TiSi2 in Cmcm, dissolved Au, rich limits set by the pure elements or spontaneous vacancies, ignoring other compounds by PBEsol on r2SCAN geometries (remark: not checked against measurements) → equilibrium interstitial diffusion activation energy Q in the Ti-rich limit, measured from its lowest-energy site 6.09 eV, equilibrium interstitial diffusion activation energy Q in the Si-rich limit, measured from its lowest-energy site 5.08 eV
monoclinic hafnia in #14, Be-on-Hf substitution (Be_{Hf}), charge -1, spin 1/2, about C1 symmetry, nucleus: Hf with 7 O at 2.03 to 2.20 Å, 2.19 Å from the atom with the most spin by r2SCAN on HSE06 geometries (remark: this charge is never the stable one) → atomic spin population (Voronoi partitioning) -0.012 electrons
anatase TiO2 in I41/amd, vacancy of Ti, net spin 1 μB at charge -3 and 0 μB at charge -4 by DD-r2SCAN (remark: one charge is never the lowest (negative U); the host also self-traps holes; such values missed their lab check) → vertical absorption energy for exciting a valence band electron to the defect at charge -3 3.02 eV
amorphous In-Ga-Zn-O (In:Ga:Zn = 2:3:1), Ga atom (bonded to 4 O; 3.51 Å from the defect) at an O vacancy holding two H (charge 0; as two H on metals; the missing O was bonded to 2 In and 1 Ga; nearest metals Ga at 1.8 Å, In at 2.1 Å, In at 2.5 Å, Ga at 3.0 Å and Zn at 3.0 Å) by LAK on r2SCAN geometries (remark: such values missed their lab check; a learned potential made the glass; the sign means little, as η is near 1) → C_Q(⁷¹Ga) 12.8 MHz
Si2Cl6* dissociation to SiCl2SiCl3* and Cl* on the Co/Si-terminated CoSi(100) surface at a preadsorbed PF3 coverage of 3.4 nm⁻², 1.17 nm² cell by RPBE//rev-vdW-DF2 → E_a,app (from the gas-phase reactant) 1.30 eV, transition-state energy relative to that on the clean surface, both referenced to the gas phase 1.06 eV
V at the Rh/α-Al2O3 coincidence phase boundary, (111) plane of Rh against the Al-terminated (0001) plane of α-Al2O3, most stable site, one solute atom per 0.75 nm², matched at 3:1 surface cells, rotated by 30°, Al2O3 strained by -2.2% and -2.2% by r²SCAN (remark: an idealized interface, with no sites tried inside the Al2O3; the host has moments that may be an artifact) → distance between the vanadium solute and its closest rhodium neighbor 2.58 Å, V solute charge from Bader analysis 1.32 e, on-site moment of the V solute by Hirshfeld population analysis 0.00 μ_B, volume of the Voronoi polyhedron around the V solute 13.0 Å^3
reaction Pt(CH3)3(Cp)* → Pt(CH2)(CH3)2(Cp)* + H* on Si-terminated PtSi(011) (axes b < a < c) precovered with 5.7 I per nm², 1.58 nm² cell by optB88-vdW//rev-vdW-DF2 (remark: the same calculation in rev-vdW-DF2 missed its lab check on clean surfaces' barriers) → E_a,app (from the gas-phase reactant) 1.85 eV
alpha-quartz germania, Hf–H defect pair (Hf_{Ge}–H_{i}), charge 0, spin 1/2, about C1 symmetry, nucleus: H with 1 O at 0.98 Å, part of the defect, 2.73 Å from the atom with the most spin by HSE (remark: this charge is never the stable one) → smallest-magnitude principal value of the ¹H hyperfine tensor 3.40 MHz, ¹H hyperfine parameter A_2 (principal values ordered by magnitude) 13.4 MHz, strongest principal component of the ¹H hyperfine interaction 33.2 MHz
Br at the coincidence interface of Cu(111) with bcc Ta(110), one solute atom per 0.78 nm², matched at 14:10 surface cells, rotated by 10.2°, Ta strained by 3.1% and -2.7% by r²SCAN (remark: this method missed its lab check; an idealized interface, with no sites tried inside the Ta; the conductor would break within itself first) → solute-induced change in the work of separation per solute atom in the Rice-Wang model, solute on the Ta side after fracture (negative = embrittling) -4.69 eV, change in work of separation per unit area (solute on the Ta fracture surface) -0.97 J m-2
non-crystalline In-Ga oxide of metal composition In:Ga = 1:5, Ga atom (bonded to 5 O at 1.93 to 1.95 Å), defect-free, quenched sample 4 by r²SCAN (remark: such values missed their lab check; a learned potential made the glass) → C_Q(⁷¹Ga) 22.5 MHz, asymmetry parameter of the nuclear quadrupole interaction 0.22
zirconium disilicide in #63, C interstitial (C_{i}), most stable site, C next to 3 Si and 2 Zr by r²SCAN → minimum C-Si distance 1.85 Å, minimum C-Zr distance 2.17 Å, d(C–nearest ideal Si site) 1.82 Å
vapor-phase ligand metathesis of GeH2Cl2 with BH3 giving GeH3Cl and BH2Cl by transition-state theory with Eckart tunneling on r2SCAN-D4//ωB97X-D3(BJ) (remark: not checked against measurements) → decadic logarithm of the reaction rate constant in cm³ per molecule per second at 100 °C in the high-pressure limit -16.2, decadic logarithm of the reaction rate constant in cm³ per molecule per second at 200 °C in the high-pressure limit -15.6, decadic logarithm of the reaction rate constant in cm³ per molecule per second at 300 °C in the high-pressure limit -15.1, decadic logarithm of the reaction rate constant in cm³ per molecule per second at 400 °C in the high-pressure limit -14.8
isolated slab with 6 metal-atom layers built from bulk P42/nmc ZrO2 in the (101) orientation, indexed on a 3.6 × 3.6 × 5.2 Å cell, bare, doped with 1 Ta for Zr and 1 N for O per 45 Å² cell, dopants in the outermost cation layer by LDA on r2SCAN+rVV10 geometries (remark: not checked against measurements) → dissolution energy of monoclinic TaON in the host, releasing monoclinic ZrO2 0.489 eV per Ta, change in vacuum-level offset upon doping (face nearer the dopants minus far face) -0.09 eV
nitrided SiO2 on Si0.75Ge0.25(110) coherently strained to Si, Si atom (bonded to 1 O at 1.62 Å, 1 N at 1.75 Å and 2 Si at 2.30 to 2.39 Å; 1.8 Å from the defect's centre; 0.8 Å into the Si0.75Ge0.25 from the interface) at an N dangling bond (backed by two Si) (charge 0; spin moment 1 μB; 0.2 Å into the Si0.75Ge0.25 from the interface) in a stack by PBEsol ΔSCF on HSE06 geometries (remark: atoms' shifts narrowly missed their lab check; one small model of the interface; the mean of any spin-split line; the defect has rebonded away from its first site; the frozen core made Si's shifts 12% too large in test molecules) → ΔE_B(Si 2p) relative to the same atom in the defect-free system 0.70 eV
gas-phase reaction SiCl2(OH)2 + H2O → SiCl(OH)3 + HCl by transition-state theory with Eckart tunneling on ωB97M-V//ωB97X-D3(BJ) (remark: this method missed its lab check on rates; part of the path wasn't followed, so the barrier may be higher) → decadic logarithm of the reaction rate constant in cm³ per molecule per second at 100 °C in the high-pressure limit -21.6, decadic logarithm of the reaction rate constant in cm³ per molecule per second at 200 °C in the high-pressure limit -20.1, decadic logarithm of the reaction rate constant in cm³ per molecule per second at 300 °C in the high-pressure limit -19.1, decadic logarithm of the reaction rate constant in cm³ per molecule per second at 400 °C in the high-pressure limit -18.4
HCl-assisted aqueous H2O2 oxidation of Si-H in the Si(OSiH3)2(SiH3)-H model cluster of native silicon oxide, 3 further explicit waters, etchant at 1 mol/L, its parts already together, one-step oxidation by r2SCAN-D4/SMD//B3LYP-D4 (remark: this method missed its lab check; the change with temperature is unreliable; another saddle is lower in this method) → log10(k_Eyring/s⁻¹) per bond at 80 °C with 1 mol/L pre-associated etchant -1.3